DFT results

Formula & Symmetry & System & Theory & Result \\
\hline
ordered Al$_{0.4}$In$_{0.2}$Ga$_{0.4}$P$_{0.6}$As$_{0.4}$ & #8 & (010) surface, 8.0 Å slab & HSE06@PBE & ionization potential 5.75 eV \\
Hf2Ta3C5 & C2/m & neutral Hf vacancy, 30-atom cell, from the pure elements & PBE & defect formation energy 7.38 eV \\